Computed values

Ti4TaRu3Al2 intermetallic in P4mm, #99, neutral Ru_Al center (next to 4 Al, 2 Ru and 8 Ti), 40-atom simulation cell by DFT (r2SCAN) => density of states within about 0.4 eV of the Fermi energy 0.742 states/eV per atom
hafnium zirconium niobium nitride HfZr5NbN7 in R3m, #160, neutral V_N center (site 3 of 7), 42-atom simulation cell by r²SCAN+SOC => density of states within about 0.4 eV of the Fermi energy 0.314 states/eV per atom